PET-MAD-S 1.6+D3(BJ) (machine-learned potential) run on Al2Se5 (C2/m) finished: polycrystalline shear modulus in the Voigt-Reuss-Hill approximation = 14.46 GPa, Hill-averaged Young's modulus = 35.65 GPa, Voigt-Reuss-Hill Poisson ratio ν_VRH = 0.233
PET-OMat-S (machine-learned potential) run on Ni3Ag2Cu2 (C2/m, #12), on the lattice of Pd3Ag2Cu2 finished: polycrystalline shear modulus in the Voigt-Reuss-Hill approximation = 22.56 GPa, Hill-averaged Young's modulus = 59.23 GPa, Voigt-Reuss-Hill Poisson ratio ν_VRH = 0.313, longitudinal wave speed cL in a polycrystal = 3.182 km/s, shear sound speed (polycrystalline) = 1.660 km/s, elastic-constant Debye temperature TD = 224.0 K